First-principles data

Q: What does r²SCAN give for P-4m2 Si3Ge with 1.9×10²⁰ Ga atoms/cm³ occupying 0.521% of the Si positions (ordered alloy, periodic neutral dopants, site beside 2 Si and 2 Ge, undoped r2SCAN lattice, site symmetry mm2, no SOC) (remark: not checked against measurements; another form is close in energy, and other methods may prefer it)?
A: The energy of the conduction valley at 0.33 along Γ→Z above the CBM, undoped host is 0.189 eV and the doping-induced change in the energy of the conduction valley at 0.33 of the way along Γ→Z relative to the CBM is 0.001 eV.